We ran r²SCAN on the Rb-Al-Pb-Sn compound Rb2Al2PbSn (space group P4mm, #99) (+2.25% shear strain between [110] and [001]) (remark: doubtful) and found that its density of states within about 0.2 eV of the Fermi level is 0.161 states/eV per atom.
When PtNi4 (space group I4/m) (+2.4% biaxial strain in the (001) plane) is calculated with DFT-LDA, the density of states within about 0.2 eV of the Fermi level is 1.616 states/eV per atom, the spin polarisation near the Fermi level is -71.75 % and the largest spin moment on one atom is 0.623 μB.
When the Mg-Zr-Cu compound Mg2ZrCu (space group Cmcm, #63) is calculated with HSE, the density of states within about 0.2 eV of the Fermi level is 0.511 states/eV per atom.
When ordered Hf0.5Ti0.5Zr2Si2 (space group P4/m, #83) (-2% biaxial strain in the (001) plane) is calculated with HSE, the density of states within about 0.2 eV of the Fermi level is 0.644 states/eV per atom, the energy relative to the unstrained cell is 14.12 meV/atom and the mean in-plane stress, positive in tension is -6.193 GPa.
When the Mo-Ru-Cu compound MoRuCu (space group I4mm, #107) is calculated with AM05, the density of states within about 0.2 eV of the Fermi level is 0.887 states/eV per atom and the mean Fermi velocity is 2.560 10⁵ m/s.
We ran LAK on the Hf-In compound Hf3In2 (space group R-3m, #166) (at 2 GPa) and found that its density of states within about 0.2 eV of the Fermi level is 0.807 states/eV per atom.
When Nb5W4 (space group I4/mmm) (-0.5% biaxial strain in the (001) plane) is calculated with OFR2, the density of states within about 0.2 eV of the Fermi level is 0.777 states/eV per atom, the energy relative to the unstrained cell is 1.213 meV/atom and the mean in-plane stress, positive in tension is -1.949 GPa.
When zirconium ruthenium silicide (ZrRuSi) (space group P4/nmm, #129) is calculated with r²SCAN, the density of states within about 0.2 eV of the Fermi level is 0.451 states/eV per atom and the energy relative to the Pnma structure is 133.7 meV/atom.